With binary-encounter-Bethe (BEB) theory on Hartree-Fock orbitals with an ωB97M-V threshold, we obtain for gaseous butyrolactone (name: γ-butyrolactone) (remark: not checked against measurements) an E(σ_max) for electron-impact ionization of 89 eV. With binary-encounter-Bethe (BEB) theory on Hartree-Fock orbitals with an ωB97M-V threshold, we obtain for gaseous n-C3F7OCF=CF2 (name: perfluoro(propyl vinyl ether)) (remark: not checked against measurements) an E(σ_max) for electron-impact ionization of 124 eV. Calculations on gaseous CH2OMe (name: methoxymethyl radical) with binary-encounter-Bethe (BEB) theory on Hartree-Fock orbitals with an ωB97M-V threshold (remark: not checked against measurements) yield an E(σ_max) for electron-impact ionization of 82 eV. With binary-encounter-Bethe (BEB) theory on Hartree-Fock orbitals with an ωB97M-V threshold, we obtain for gaseous HNMe2 (name: dimethylamine) (remark: not checked against measurements) an E(σ_max) for electron-impact ionization of 77 eV. Calculations on gaseous CHF2O (name: difluoromethoxy radical) with binary-encounter-Bethe (BEB) theory on Hartree-Fock orbitals with an ωB97M-V threshold (remark: not checked against measurements) yield an E(σ_max) for electron-impact ionization of 118 eV. With binary-encounter-Bethe (BEB) theory on Hartree-Fock orbitals with an ωB97M-V threshold, we obtain for gaseous isoprene (name: 2-methyl-1,3-butadiene) (remark: not checked against measurements) an E(σ_max) for electron-impact ionization of 74 eV. Calculations on gaseous CHCl=CHCl (name: (Z)-1,2-dichloroethylene) with binary-encounter-Bethe (BEB) theory on Hartree-Fock orbitals with an ωB97M-V threshold (remark: not checked against measurements) yield an E(σ_max) for electron-impact ionization of 73 eV. With binary-encounter-Bethe (BEB) theory on Hartree-Fock orbitals with an ωB97M-V threshold, we obtain for gaseous CH2CHO (name: vinoxy radical) (remark: not checked against measurements) an E(σ_max) for electron-impact ionization of 86 eV. Calculations on gaseous iPrNH2 (name: isopropylamine) with binary-encounter-Bethe (BEB) theory on Hartree-Fock orbitals with an ωB97M-V threshold (remark: not checked against measurements) yield an E(σ_max) for electron-impact ionization of 77 eV. Calculations on gaseous HOCl (name: hypochlorous acid) with binary-encounter-Bethe (BEB) theory on Hartree-Fock orbitals with an ωB97M-V threshold (remark: not checked against measurements) yield an E(σ_max) for electron-impact ionization of 82 eV. With binary-encounter-Bethe (BEB) theory on Hartree-Fock orbitals with an ωB97M-V threshold, we obtain for gaseous CHF2CF2CH2F (name: 1,1,2,2,3-pentafluoropropane) (remark: not checked against measurements; its ionization threshold is unsure) an E(σ_max) for electron-impact ionization of 116 eV. With binary-encounter-Bethe (BEB) theory on Hartree-Fock orbitals with an ωB97M-V threshold, we obtain for gaseous CH3 (name: methyl radical) (remark: not checked against measurements) an E(σ_max) for electron-impact ionization of 72 eV. Calculations on gaseous OF2 (name: oxygen difluoride) with binary-encounter-Bethe (BEB) theory on Hartree-Fock orbitals with an ωB97M-V threshold (remark: not checked against measurements) yield an E(σ_max) for electron-impact ionization of 125 eV. Calculations on gaseous [GaF3]2 (name: gallium trifluoride dimer) with binary-encounter-Bethe (BEB) theory on Hartree-Fock orbitals with an ωB97M-V threshold (remark: not checked against measurements; its ionization threshold is unsure) yield an E(σ_max) for electron-impact ionization of 132 eV. Calculations on gaseous SiMe2(OSiMe3)2 (name: octamethyltrisiloxane) with binary-encounter-Bethe (BEB) theory on Hartree-Fock orbitals with an ωB97M-V threshold (remark: not checked against measurements) yield an E(σ_max) for electron-impact ionization of 76 eV. With binary-encounter-Bethe (BEB) theory on Hartree-Fock orbitals with an ωB97M-V threshold, we obtain for gaseous MeOH (name: methanol) (remark: not checked against measurements) an E(σ_max) for electron-impact ionization of 86 eV.